When CdI2-type HfSe2 (-3% biaxial strain in the (0001) plane) is calculated with CHGNet 0.3.0+D3(BJ) (machine-learned potential), the cell volume per atom is 23.3 Å³ per atom.
We ran HSEsol on orthorhombic TiWO5 (Pmn2_1, orthorhombic) (+1% biaxial strain in the (001) plane, other dimensions held) and found that its calculated minimum direct band gap is 3.338 eV.
We ran PBE on monoclinic HfNb5N6 (C2/m, monoclinic) and found that its a-axis lattice constant is 16.23 Å, its cell parameter along the b axis is 3.115 Å, its unit cell dimension c is 5.512 Å, its density ρ is 9.142 g/cm³, its average nearest-neighbor distance ⟨dNN⟩ is 2.196 Å and its conventional unit cell angle β is 108.6 °.
When orthorhombic Ta2Nb2AsP3 (Pmm2, orthorhombic) (-2.4% uniaxial strain along [100]) is calculated with PET-OMat-S (machine-learned potential), the cell volume per atom is 16.3 Å³ per atom.